DFT results

thortveitite-type In₂Si₂O₇, Pb(In) center, 1 out of 6
functional: DFT-r2SCAN
lattice constant a: 6.722 Å
lattice constant b: 8.694 Å
lattice constant c: 4.708 Å
mean distance from the doped site to its 6 nearest neighbours: 2.363 Å
change in volume per atom: 1.864 %

hexagonal K₃Bi (space group P6₃/mmc, hexagonal)
functional: DFT-PBEsol
remark: doubtful: the gap is so narrow that the bands may be crossed or inverted
calculated smallest direct gap: 0.103 eV

tetragonal MoMn₂Ga (space group P4/mmm, tetragonal), (110) surface plane, film thickness 6.3 Å
functional: DFT-r2SCAN
remark: doubtful
mean distance to the nearest neighbour: 2.646 Å
distance between the film's outermost nuclei: 4.768 Å
shortest distance between two atoms: 2.601 Å

Rb5CuO2Te (space group P4/mmm)
functional: BEEF-vdW
median energy of the optical transitions: 4.912 eV

cubic TiFeIrGa (space group F4̄3m, cubic), (110) surface plane, film thickness 10.5 Å
functional: DFT-r2SCAN
remark: doubtful
surface energy: 2.16 J/m²

Sr₄RhAg₂, film, in (110) orientation,, film thickness ~13 Å, plane indexed on the ordered lattice, Ca replacing the outermost Sr atoms
functional: DFT-r2SCAN
density of states within about 0.2 eV of the Fermi level: 0.630 states/eV per atom

trigonal Ba₃LaFe₂O₉ (space group P3̄m1, trigonal)
functional: DFT-PBEsol
lattice constant a: 5.674 Å
lattice constant c: 7.223 Å

Sc6Zr2Ag (space group P-62m)
functional: DFT-r2SCAN
density of states within about 0.2 eV of the Fermi level: 1.151 states/eV per atom

monoclinic In₄Al₄N₂As₅P (space group Cm, monoclinic)
functional: DFT-r2SCAN
density: 4.840 g/cm³
mean distance to the nearest neighbour: 2.255 Å
lattice constant a: 13.48 Å
lattice constant b: 7.977 Å
lattice constant c: 7.829 Å
β of the conventional cell: 125.3 °

monoclinic Na₂CN₂ (space group C2/m, monoclinic), (010) surface plane, film thickness 19.8 Å
functional: DFT (LDA)
ionization potential: 4.58 eV

orthorhombic WTiO₄ (space group Pmc2₁, orthorhombic), (110) surface plane, film thickness 7.2 Å
functional: r²SCAN+rVV10
calculated smallest direct gap: 0.344 eV

trigonal K₂AgVCl₆ (space group P3̄m1, trigonal), (101̄0) surface plane, film thickness 17.8 Å
functional: DFT-HSE06
largest spin moment on one atom: 1.845 μB

LuRhSn (space group P31m), neutral Rh-on-Sn antisite, 27-atom cell, from the pure elements
functional: optB88-vdW
remark: doubtful: it includes the strain energy of another functional's geometry
defect formation energy: 0.85 eV

rhombohedral Rb₄PbBr₆ (space group R3̄c, rhombohedral), Se(Br) center, dopant: Se, 4.17%
functional: DFT-HSE06
calculated widest gap near the Fermi level: 3.128 eV
calculated gap between filled and empty levels: 1.275 eV
net spin moment of the cell: 1 μB
largest spin moment on one atom: 0.434 μB

rhombohedral Co₂Pt₂Ni₃ (space group R3m, rhombohedral)
functional: SevenNet-l3i5 (machine-learned potential)
shear modulus (Hill average): 72.43 GPa
Young's modulus (Hill average): 194.3 GPa
elastic constant C11: 331.4 GPa
elastic constant C12: 167.5 GPa
elastic constant C13: 128.0 GPa
elastic constant C33: 330.2 GPa

orthorhombic Sr₃Ti₂RuO₉ (space group Cmmm, orthorhombic), Nb(Ti) center, 1 out of 4
functional: DFT-PBEsol
density of states within about 0.4 eV of the Fermi level: 0.210 states/eV per atom
net spin moment of the cell: 1.005 μB
largest spin moment on one atom: 0.319 μB

tetragonal Ba₂CuSi₂O₇ (space group P4̄2₁m, tetragonal), S(O) center (site 1 of 3), 1 out of 28
functional: MACE-MPA-0 (machine-learned potential)
substitution energy: 4.18 eV

Mn4PSb2As (space group Pm)
functional: PBEsol+DMFT
calculated band gap: 0.00 eV

rhombohedral ordered Mg₀.₂₅Cd₀.₅Hg₀.₂₅Te (space group R3m, rhombohedral), (112̄0) surface plane, film thickness 11.5 Å
functional: DFT-HSE06
ionization potential: 5.70 eV

cubic V₃Cr₅ (space group Im3̄m, cubic), Co(Cr) center (next to 8 Cr), 1 out of 20
functional: DFT-r2SCAN
substitution energy: 0.36 eV

monoclinic K₂NbCl₂Br₄ (space group C2/m, monoclinic), (001) surface plane, film thickness 11.8 Å
functional: SCAN+rVV10
remark: doubtful: it includes the strain energy of another functional's geometry
surface energy: 0.15 J/m²

orthorhombic LaZnAl (space group Imm2, orthorhombic), (100) surface plane, film thickness 9.2 Å
functional: WC
density of states within about 0.2 eV of the Fermi level: 0.753 states/eV per atom

monoclinic ZnN₆ (space group C2, monoclinic), C(N) center (site 6 of 8), dopant: C, 2.08%
functional: DFT-PBEsol
net spin moment of the cell: 1 μB
largest spin moment on one atom: 0.301 μB

hexagonal Ti₃Sn, (101̄1) surface plane, film thickness 3.4 Å
functional: SevenNet-l3i5 (machine-learned potential)
surface energy: 1.42 J/m²

monoclinic Fe₃H₄O₂F₈ (space group C2/m, monoclinic), neutral V(O) center, cell size N_atoms = 34
functional: DFT (LDA)
remark: not the ground state
density of states within about 0.4 eV of the Fermi level: 0.448 states/eV per atom
spin polarisation near the Fermi level: -92.60 %
net spin moment of the cell: 27.88 μB
largest spin moment on one atom: 4.053 μB

CaRu2Ga3 (space group Cmcm), (110) surface, 6.0 Å film
functional: DFT-HSE06
calculated band gap: 0.00 eV

TiSe₂, P(Se) center in a sheet, 1 out of 24
functional: DFT-PBEsol
substitution energy: 1.54 eV

orthorhombic ordered VMoGe₁.₅Si₂.₅ (space group Amm2, orthorhombic), Fe(V) center (next to 3 Ge and 7 Si), 1 out of 6
functional: r²SCAN+rVV10
substitution energy: 1.49 eV

orthorhombic Ca₂Zn₃Ge (space group Pmc2₁, orthorhombic)
functional: HISS
calculated band gap: 0.00 eV

rhombohedral RbInBiH (space group R3m, rhombohedral), neutral V(H) center, cell size N_atoms = 32
functional: N12
calculated gap between filled and empty levels: 0.000 eV

MnAs2F12, neutral F vacancy (site 2 of 6) in a sheet, 45-atom cell
functional: DFT-PBEsol
remark: doubtful
ionization potential: 7.89 eV

L11 PtCu (space group R-3m), In substituting for Pt, 1 in 16
functional: DFT-r2SCAN
density of states within about 0.4 eV of the Fermi level: 0.464 states/eV per atom